DFT results

| formula | method | remark | standard deviation over sites of the reaction energy per H of filling the vacancy from H2 gas (charge 0 when empty and +1 when filled, Fermi level at the conduction band minimum) [eV] | standard deviation over sites of the reaction energy per H of filling the vacancy from H2 gas (charge +2 when empty and +1 when filled, Fermi level at the conduction band minimum) [eV] |
|---|---|---|---|---|
| single hydrogen atom at an oxygen vacancy site in amorphous In-Ga-Zn oxide, cation ratio In:Ga:Zn = 1:3:6 | HSE06 | a learned potential made the glass; not checked against measurements | 0.29 | 0.45 |